Simulation summary

We ran r2SCAN with HSE06 band edges on a Ca-on-Ge antisite defect in CaGeSiO5 [C2/c] and found that its emission width at 300 K (electron capture at charge -1) is 0.75 eV.